Computed values

We ran DFT-PBEsol on HfTa4C5 (space group R-3m) (+0.5% biaxial strain in the (0001) plane) and found that its density of states within about 0.2 eV of the Fermi energy is 0.270 states/eV per atom, its E_strain is 1.089 meV/atom and its average in-plane stress (σ_xx + σ_yy)/2 (tensile > 0) is 3.149 GPa.

We ran DFT-PBE on CeZrNi4 (space group F-43m) and found that its density of states within about 0.2 eV of the Fermi energy is 1.485 states/eV per atom.

When Si4GeSn3 (space group Cmm2, #35) (+1.6% biaxial strain in the (001) plane) is calculated with revTPSS, the density of states within about 0.2 eV of the Fermi energy is 0.031 states/eV per atom, the E_strain is 4.226 meV/atom and the average in-plane stress (σ_xx + σ_yy)/2 (tensile > 0) is 1.618 GPa.

When NbSnS4 (space group Cmmm, #65) is calculated with SCAN, the density of states within about 0.2 eV of the Fermi energy is 0.292 states/eV per atom.

When AgAl3 (space group P4/mmm, #123) (on the lattice of CoAl3) is calculated with DFT-PBE, the density of states within about 0.2 eV of the Fermi energy is 0.312 states/eV per atom, the mean Fermi speed is 10.52 10⁵ m/s, the directionally averaged bare plasma frequency is 9.433 eV, the intraband plasma frequency ω_p (E ∥ ab) is 10.09 eV, the orientation-averaged ρλ product is 7.158 10⁻¹⁶ Ω m² and the product of resistivity and electron mean free path in the ab plane is 6.309 10⁻¹⁶ Ω m².

We ran DFT (LDA) on Ru3Pt (space group Pm-3m) and found that its density of states within about 0.2 eV of the Fermi energy is 0.960 states/eV per atom and its mean Fermi speed is 6.312 10⁵ m/s.

When CuCo2BiO4 (space group C2/m) (at 10 GPa) is calculated with DFT (LDA) (remark: doubtful), the density of states within about 0.2 eV of the Fermi energy is 0.319 states/eV per atom.

We ran AM05 on NaCl-type InSb and found that its density of states within about 0.2 eV of the Fermi energy is 0.625 states/eV per atom and its mean Fermi speed is 10.06 10⁵ m/s.

We ran WC on delta-AuSn (space group P63/mmc, #194) (+1.5% shear strain between [0001] and [11-20]) and found that its density of states within about 0.2 eV of the Fermi energy is 0.319 states/eV per atom and its mean Fermi speed is 11.38 10⁵ m/s.

When Ti2NbN3 (space group Immm, #71) (+1.5% biaxial strain in the (001) plane) is calculated with DFT-r2SCAN, the density of states within about 0.2 eV of the Fermi energy is 0.416 states/eV per atom, the E_strain is 7.453 meV/atom and the average in-plane stress (σ_xx + σ_yy)/2 (tensile > 0) is 8.215 GPa.

We ran DFT (LDA) on HfTiSe2Te2 (space group P3m1, #156) (remark: doubtful) and found that its density of states within about 0.2 eV of the Fermi energy is 0.294 states/eV per atom.

When Hf5CN4 (space group R-3m) is calculated with DFT-PBEsol, the density of states within about 0.2 eV of the Fermi energy is 0.286 states/eV per atom.

When CdGeAs2 (space group P3m1, #156) (at 2 GPa) is calculated with PBE+D3, the density of states within about 0.2 eV of the Fermi energy is 0.386 states/eV per atom and the mean Fermi speed is 3.583 10⁵ m/s.

When PbSiGe2 (space group P-4m2, #115) is calculated with r²SCAN+SOC, the density of states within about 0.2 eV of the Fermi energy is 0.064 states/eV per atom.

When Pt2In3Ga (space group P-4m2, #115) (at 4.5 GPa) is calculated with DFT-PBE, the density of states within about 0.2 eV of the Fermi energy is 0.389 states/eV per atom.

When Re2SeTe3 (space group P3m1, #156) (on the lattice of W2SeTe3) is calculated with rev-vdW-DF2, the density of states within about 0.2 eV of the Fermi energy is 1.003 states/eV per atom, the degree of spin polarisation around E_F is 10.87 % and the maximum local spin moment is 0.439 Bohr magnetons.

When CoNi2Cu2 (space group R3m, #160) (-1.5% biaxial strain in the (0001) plane) is calculated with DFT-r2SCAN, the density of states within about 0.2 eV of the Fermi energy is 0.776 states/eV per atom, the degree of spin polarisation around E_F is -59.17 % and the maximum local spin moment is 1.895 Bohr magnetons.

When FeCoAl2As2 (space group R-3m, #166) is calculated with DFT-PBE, the density of states within about 0.2 eV of the Fermi energy is 0.667 states/eV per atom, the degree of spin polarisation around E_F is -30.14 % and the maximum local spin moment is 0.374 Bohr magnetons.

When Fe3Co2Mn (space group P-3m1) (+2% biaxial strain in the (10-10) plane) is calculated with AM05, the density of states within about 0.2 eV of the Fermi energy is 1.011 states/eV per atom, the degree of spin polarisation around E_F is 28.50 % and the maximum local spin moment is 2.601 Bohr magnetons.

When Li2PdI6 (space group I4/mmm, #139) is calculated with DFT-PBE, the density of states within about 0.2 eV of the Fermi energy is 0.082 states/eV per atom.

When Ir2PtNiSi4 (space group Pm, #6) is calculated with DFT-r2SCAN, the density of states within about 0.2 eV of the Fermi energy is 0.169 states/eV per atom.

When PbCdTe2 (space group Cm, #8) is calculated with r²SCAN+rVV10 (remark: doubtful), the density of states within about 0.2 eV of the Fermi energy is 0.129 states/eV per atom.

We ran PBE+SOC on B2 MgAu (space group Pm-3m, #221) and found that its density of states within about 0.2 eV of the Fermi energy is 0.270 states/eV per atom and its mean Fermi speed is 12.72 10⁵ m/s.

We ran DFT-PBE on hcp Pd (space group P63/mmc, #194) (+2% biaxial strain in the (10-10) plane) and found that its density of states within about 0.2 eV of the Fermi energy is 2.278 states/eV per atom, its mean Fermi speed is 2.521 10⁵ m/s, its E_strain is 5.811 meV/atom and its average in-plane stress (σ_xx + σ_yy)/2 (tensile > 0) is 3.628 GPa.

When Fe3Ni (space group Pm-3m, #221) is calculated with MS2 (remark: doubtful), the density of states within about 0.2 eV of the Fermi energy is 1.305 states/eV per atom and the mean Fermi speed is 3.155 10⁵ m/s.

We ran DFT-PBE on eta-AuSn4 (space group Ccce, #68) and found that its density of states within about 0.2 eV of the Fermi energy is 0.454 states/eV per atom.

We ran DFT-PBE on Nb4CN3 (space group Pm-3m, #221) (remark: doubtful) and found that its density of states within about 0.2 eV of the Fermi energy is 0.515 states/eV per atom.

We ran PBE+U on NiO (space group Fm-3m, #225) (-2.4% biaxial strain in the (001) plane) (remark: doubtful) and found that its density of states within about 0.2 eV of the Fermi energy is 0.339 states/eV per atom and its mean Fermi speed is 3.853 10⁵ m/s.

We ran PBE+D3(BJ) on InGaO2 (space group R3m, #160) and found that its density of states within about 0.2 eV of the Fermi energy is 0.122 states/eV per atom.

We ran DFT-PBEsol on Ag2CuSn (space group P3m1) (at 10 GPa) (remark: doubtful) and found that its density of states within about 0.2 eV of the Fermi energy is 0.294 states/eV per atom.

When Ti3MoSi3Ge (space group Pmm2, #25) (+0.8% biaxial strain in the (100) plane) is calculated with DFT-PBEsol, the density of states within about 0.2 eV of the Fermi energy is 0.598 states/eV per atom, the E_strain is 0.930 meV/atom and the average in-plane stress (σ_xx + σ_yy)/2 (tensile > 0) is 1.583 GPa.

We ran WC on Cd3BN3 (space group P4/mmm, #123) (+1% uniaxial strain along [100]) and found that its density of states within about 0.2 eV of the Fermi energy is 0.084 states/eV per atom, its E_strain is 0.604 meV/atom and its uniaxial stress (tension positive) is 1.463 GPa.